Calculated properties

amorphous GeSe2, one CH4 molecule, at one cell's lowest site, centred 3.45 Å from the nearest atom of the undisturbed glass, closest contact H to Se 2.98 Å, at rest / r2SCAN+rVV10 (remark: a learned potential made the glass) / rigid-host harmonic ω$_{max}$ of the guest 3120 1/cm / 2nd highest harmonic vibrational wavenumber of the guest in the rigid glass 3120 1/cm / 3rd highest harmonic frequency of the guest (host atoms fixed) 3110 1/cm / harmonic vibrational frequency of the guest's 4th highest mode with the glass atoms frozen 2980 1/cm / harmonic vibrational frequency of the guest's 5th highest mode with the glass atoms frozen 1530 1/cm / harmonic vibrational frequency of the guest's 6th highest mode with the glass atoms frozen 1530 1/cm
amorphous In-Zn mixed oxide with a molar In-to-Zn ratio of 1:1, O atom (neighbours Zn at 2.03 Å (which has 4 O), In at 2.18 Å (4 O), In at 2.42 Å (5 O), In at 2.42 Å (6 O); 2.07 Å from the defect) at an O vacancy (charge +2; the missing O was bonded to 1 In and 2 Zn; nearest metals Zn at 2.0 Å, Zn at 2.1 Å, In at 2.2 Å, Zn at 3.4 Å and Zn at 3.6 Å), 1 eV broadening applied, energy calibrant: measured ZnO peak / LAK with a full core hole on r2SCAN geometries (remark: such values missed their lab check; a learned potential made the glass) / O K-edge XANES onset energy at σ = 0.25 Mb 530.06 eV / centroid energy of the O K-edge absorption spectrum between 528 and 548 eV 537.67 eV / O K-edge XAS peak position (1st of 2 peaks) 532.8 eV / O K-edge NEXAFS peak energy (2nd peak out of 2) 538.4 eV
amorphous Ga-Zn mixed oxide with a molar Ga-to-Zn ratio of 1:5, O atom (neighbours Ga at 1.92 Å (which has 5 O), Zn at 1.95 Å (4 O), Zn at 2.02 Å (4 O), Zn at 2.15 Å (5 O)), undefected host, quenched structure no. 1, broadening width 1 eV, energies corrected to reproduce the experimental peak in ZnO / r2SCAN with half a core hole (remark: such values missed their lab check; a learned potential made the glass) / O K-edge XANES onset energy at σ = 0.25 Mb 532.26 eV / centroid energy of the O K-edge absorption spectrum between 528 and 548 eV 538.73 eV / O K-edge XAS peak position (1st of 2 peaks) 535.6 eV / O K-edge NEXAFS peak energy (2nd peak out of 2) 540.9 eV
amorphous SiO2 with 4.1 OH per nm², band of the bend of OH bonded to Si (mixed with the Si-O stretch of OH bonded to Si; the 2nd highest in wavenumber of 3 such; one mode per cell) at the reacting site after the step O-H* + SiMe2(NMe2)2 → O-SiMe(NMe2)2* + CH4, 1.5 nm² cell / r2SCAN+rVV10 (remark: one small patch, and a learned potential made the glass; the product may have lower forms) / contribution of the assigned motion to the band 63 %
SiC (space group P6$_3$mc), Si-site P impurity at the basal 90° Shockley partial dislocation with C core, 4H polytype, Burgers vector 1/3⟨1-100⟩, line along ⟨11-20⟩, glide plane (0001), core structure: glide set, with the single-period reconstruction, one defect per 12.3 Å of line / dielectric-dependent r2SCAN hybrid on r2SCAN geometries (remark: the same calculation in r2SCAN missed its lab check in Si; the clean core has a lower form, which was corrected for) / segregation energy to the dislocation for charge state +1, sign chosen so that positive means attraction 0.31 eV
the reaction Mo(N(CH3)2)2* → Mo(CH3NCH2)(N(CH3)2)* + H* on Mo/Si-terminated tetragonal MoSi2(110) / RPBE//rev-vdW-DF2 (remark: this method puts whole depositions too far uphill) / reaction energy for separately adsorbed reactants and products 0.15 eV
InGaZnO$_4$ (space group P2/m), nitrogen dopant on an oxygen site paired with a lithium dopant on a zinc site, cation-ordered structure, O site coordinated by 2 Ga + 2 Zn (mean distance 2.03 Å), total magnetic moment 1 μB for q = -1 and 0 μB for q = -2 / r²SCAN (remark: the pair isn't bound at some charges; one charge would lose its carrier to a band; such barriers missed their lab check, and real ones can be far lower) / ΔE$_b$ for electron capture, q = -1 (classical, from potential energy curves along the configuration coordinate) 0.47 eV / Marcus-theory energy barrier to electron capture, initial charge -1 0.42 eV / Marcus-theory energy barrier to hole capture, initial charge -2 0.13 eV
reaction SiH$_3$CH$_3$* → CH$_3$* + SiH$_3$* on Si-terminated NbSi$_2$(10$\bar{1}$2) precovered with 7.8 CH$_3$O per nm², slab cell with a surface area of 1.53 nm² / harmonic transition-state theory on optB88-vdW//rev-vdW-DF2 (remark: the same calculation in rev-vdW-DF2 missed its lab check on clean surfaces' barriers; the surface itself rearranges; an adsorbed state may be short-lived; the layer rearranges into a higher form than its reference, and a lower one may exist; only an estimate, as no saddle converged) / log10 of the forward rate coefficient in s⁻¹ at 200 °C -16.4 / log10 of the forward rate coefficient in s⁻¹ at 300 °C -11.9 / log10 of the forward rate coefficient in s⁻¹ at 400 °C -8.7
subsurface interstitial O under the Si-terminated C49-TiSi$_2$(021) surface, axes a < c < b, 1.2 O atoms/nm², most stable site up to 2.37 Å deep / BEEF-vdW on rescaled rev-vdW-DF2 geometries (remark: the same calculation in rev-vdW-DF2 missed its lab check on pure metals; the real surface would probably be partly covered by its own adatoms; metastable, as a structure with a displaced host atom lies lower) / O incorporation energy referenced to gaseous H$_2$O minus H$_2$ (negative means exothermic) 1.21 eV / ΔE vs. O(ads) 2.41 eV
pristine monoclinic HfO$_2$($\bar{1}$11), surface O atom (bonded to 2 Hf, and to Si of the adsorbate; level with the adsorbate-free surface's top heavy atom) beside intact adsorbed Si2H6, at a coverage of 0.76/nm² / r2SCAN ΔSCF on r2SCAN+rVV10 geometries (remark: its lab check passed, but had no case like this; at best metastable, as a reacted form is lower) / O 1s core ionization energy (relative to the vacuum level of the surface with no adsorbate, calibrated using one experimental peak) 535.40 eV / E$_B$(O 1s) − E$_B$(substrate O 1s) -0.08 eV / initial-state component of the O 1s binding energy shift with respect to the substrate line -0.49 eV / relaxation contribution to the O 1s chemical shift with respect to the substrate peak 0.41 eV
Rh(111) surface, no adsorbates or surface termination groups, reaction OMe* → H2C=O* + H* (ligand's decomposition on a metal; following MeOH → OMe* + H), in-plane supercell area 0.99 nm² / transition-state theory on r2SCAN+rVV10 (remark: r2SCAN+rVV10's magnetism here may be an artefact) / decadic logarithm of the kinetic constant for passing over the barrier, k in s⁻¹, at 100 °C 6.7 / decadic logarithm of the kinetic constant for passing over the barrier, k in s⁻¹, at 200 °C 8.0 / decadic logarithm of the kinetic constant for passing over the barrier, k in s⁻¹, at 300 °C 8.8 / decadic logarithm of the kinetic constant for passing over the barrier, k in s⁻¹, at 400 °C 9.4
dissociation of adsorbed CHCHCHCHC into CCHCHCHC* and H* on Si-terminated Mo$_5$Si$_3$(110) / RPBE//rev-vdW-DF2 (remark: not checked against measurements) / reaction energy for separately adsorbed reactants and products -0.17 eV
amorphous Ga2O3, Ga atom (bonded to 5 O; to 6 O without the defect; 2.92 Å from the defect) at interstitial H (charge -1; as a hydroxyl; nearest metals Ga at 2.3 Å, Ga at 2.3 Å, Ga at 2.4 Å, Ga at 2.5 Å and Ga at 2.9 Å) / LAK on r2SCAN geometries (remark: such values missed their lab check; a learned potential made the glass; metals trap two of the electrons; includes a lasting rearrangement of the glass) / ⁷¹Ga quadrupolar coupling constant C_Q -6.6 MHz
vanadium on Zr's site in free-standing monolayer ZrNCl (β) / HSE / most positive stable charge state 1 e / minimum stable defect charge q$_{min}$ -1 e
amorphous oxide with a metal composition of In:Ga:Zn = 2:3:1, In atom (neighbours O at 2.13, 2.13, 2.15, 2.15, 2.24 and 2.44 Å; nearest metal Zn at 3.02 Å; 4.35 Å from the defect) at an O vacancy holding one H (charge 0; as H on metal; the missing O was bonded to 1 In, 1 Ga and 1 Zn; nearest metals Ga at 1.9 Å, Zn at 2.0 Å, In at 2.1 Å, In at 3.2 Å and In at 3.2 Å) / LAK on r2SCAN geometries (remark: not checked against measurements; a learned potential made the glass; it may ionize in a larger cell; the isotropic part lacks core polarization; this form is never the stable one in HSE06) / isotropic hyperfine interaction with the indium-115 nucleus 152 MHz / principal hyperfine parameter A$_{ii}$ of ¹¹⁵In (smallest in magnitude) 151 MHz / principal value of A(¹¹⁵In) with the second-largest magnitude 152 MHz / largest-magnitude eigenvalue of the In-115 hyperfine matrix 153 MHz
post-reaction complex of the ligand exchange MoO$_2$(C$_2$H$_5$)Cl + Zn(C$_2$H$_5$)$_2$ → MoO$_2$(C$_2$H$_5$)$_2$ + Zn(C$_2$H$_5$)Cl in the gas phase, spin multiplicity 1 / PBE0-D3(BJ)//ωB97X-D3(BJ) (ωB97X-V for some structures) (remark: not checked against measurements) / enthalpy change from the free reactants at 298 K -103.0 kJ/mol
the aqueous half-reaction [WO2F3(OH)]²⁻ + H⁺ + e⁻ ⇌ [WOF3(OH)2]²⁻ / r2SCAN-D4/SMD//B3LYP-D4 with 12 explicit outer waters (remark: the method's mean absolute error on like measurements is 0.30 V) / standard electrode potential relative to the standard hydrogen electrode (SHE) -1.05 V
Ru solute at the Σ9 (221)[1$\bar{1}$0] STGB in fcc Ir, sitting substitutionally on Ir positions, solute excess counted as 1.13 solute atoms per nm² / r2SCAN + Landauer transport (remark: this method missed its lab check on pure metals' clean boundaries; may not be converged) / change in specific resistance relative to the clean grain boundary 0.009 fΩ m² / RA product 0.643 fΩ m² / mean electron reflection probability 55.7 % / conductance per area from the Landauer formula 0.8665 ×10¹⁵ S/m²
transition state in the aqueous cleavage of the Si-Si bond of SiH2(SiH3)-SiH3 (a cluster model of silicon) by water, 1 further explicit water, in pure water, direct path with no adduct; at this point: Si-O forms, Si-Si breaks and H transfer / B3LYP-D4/C-PCM / Si-Si bond distance (bond to the leaving group) 3.071 angstrom / imaginary-mode frequency ν$_i$ (magnitude) 153 1/cm / interatomic distance r(Si-O) for the developing bond 1.769 angstrom / attack angle relative to the bond to the leaving group 77 degrees
amorphous ZrO2 on amorphous Al2O3, O atom (bonded to 4 Zr at 2.08 to 2.36 Å; 2.3 Å from the defect's centre; 5.9 Å into the amorphous ZrO2 from the interface) at an O vacancy (charge 0; 5.6 Å into the amorphous ZrO2 from the interface) in a stack / r2SCAN ΔSCF on HSE06 geometries (remark: atoms' shifts narrowly missed their lab check; one small model of the interface) / ΔE$_B$(O 1s) referenced to the average line position inside the a-ZrO$_2$ layer without the defect 0.49 eV
theta-Al$_2$O$_3$, vacancy on the oxygen sublattice paired with a silicon dopant on an aluminum site, charge 0, at a 3-fold site of O, C1 symmetry, atom: the defect's Si, with 3 O and 1 Al as neighbours / HSE06 at r2SCAN's lattice / largest wavenumber from the one-atom partial Hessian (rest of the lattice frozen) 542 1/cm
amorphous In-Ga oxide (In:Ga = 1:5), O atom (bonded to 3 Ga; 3.26 Å from the defect) at an O vacancy holding one H (charge +1; as H on metal; the missing O was bonded to 1 In and 2 Ga; nearest metals Ga at 2.0 Å, In at 2.1 Å, Ga at 3.0 Å, Ga at 3.1 Å and Ga at 3.6 Å) / r²SCAN (remark: not checked against measurements; a learned potential made the glass; without the cell's charged background, about 0.2 eV higher per unit of positive charge; with the core hole its sign may differ) / O 1s XPS binding energy shift (initial-state approximation) referenced to the mean of all O sites in the defect-free film 0.04 eV / change in the atom's initial-state O 1s binding energy on introducing the defect -0.01 eV
hexagonal La$_2$O$_3$, chromium dopant on a lanthanum site, charge 0, spin 3/2, about Cs symmetry, nucleus: La with 7 O at 2.37 to 2.77 Å, 3.89 Å from the atom with the most spin, mean of 2 alike / r2SCAN on HSE06 geometries / net unpaired spin inside the atomic Voronoi polyhedron 0.006 electrons
Si-H oxidation in SiH$_2$(NH$_2$)-H by aqueous HO$_2$⁻ (H-rich nitride or polysilazane cluster model), 3 additional explicit water molecules, 1 M etchant, stepwise oxidation, alternative to the lowest pathway found / DLPNO-CCSD(T)/CBS//B3LYP-D4 plus ωB97M-V/SMD solvation (remark: this method missed its lab check; rough, as a constrained structure stands in for a saddle) / Gibbs free energy barrier at 25 °C (largest rise from the reactants or any preceding minimum) 71.2 kJ/mol